The (100) facet of full-Heusler Fe2SiZr (spin-restricted) was studied in r2SCAN, where its surface energy equals 2.73 J/m².
The (103) facet of ThCr2Si2-type As2Ni2Sm (spin-restricted) was studied in r2SCAN, where its surface energy equals 0.71 J/m².
The (010) surface of NaLiMgSiTe4 [Pc] was studied in r2SCAN+rVV10, where its surface energy equals 0.32 J/m².
The (201) surface of monoclinic BaBiO3 [C2/m] was studied in r2SCAN+rVV10, where its surface energy equals 0.79 J/m².